Calculated properties

Compound, Space group, System, Functional, Remark, Result
Cd2HgS2Se, I4mm, -, MACE-MPA-0 (machine-learned potential), -, volume 22.2 Å³ per atom
CoRh2Ta, Ama2, -, PET-OMat-S (machine-learned potential), without LO-TO splitting, top optical phonon 254 cm⁻¹
CoGaOsZr, F-43m, -, r²SCAN, -, volume 14.8 Å³ per atom
Pt2S2Se4Sn, P3m1, +0.75% uniaxial strain along [0001], rev-vdW-DF2, -, theoretical band gap 0.00 eV
Pb2Lu2O5, P4/mmm, -, PBEsol, -, energy of formation -2.22 eV per atom
OPrS2Sc, P4/nmm, -, MACE-MPA-0 (machine-learned potential), -, elastic constant C44 31.75 GPa; Poisson's ratio (Hill average) 0.274; longitudinal speed of sound in a polycrystal 5.432 km/s; transverse speed of sound in a polycrystal 3.031 km/s; elastic Debye temperature 369.3 K
Cu2IrMn3Si6, C2/m, -, r²SCAN, -, energy of formation -0.02 eV per atom
CNSi2V4, P-3m1, -, r²SCAN, -, bulk modulus 220 GPa
CoGe2RuY, I-4m2, -, MACE-MPA-0 (machine-learned potential), -, energy of formation -0.63 eV per atom
CoGaNi2, P4/mmm, -, SevenNet-l3i5 (machine-learned potential), -, volume 11.5 Å³ per atom
FSSc, P63/mmc, -, PET-OMat-S (machine-learned potential), -, volume 14.8 Å³ per atom
BeSiN2, P3m1, -, PBEsol, -, theoretical smallest direct gap 3.735 eV
α-PbO2-type H2Mg, -, -, PBE0, -, theoretical smallest direct gap 5.617 eV
Ga2AlAs2P, P3m1, -, PET-OMAD-S (machine-learned potential), -, bulk modulus 69 GPa
C3Sn2, Imm2, -, rev-vdW-DF2, -, energy of formation 1.09 eV per atom
NiO6Sr2U, Fm-3m, -, PBEsol0, -, net moment 0.20 μB per atom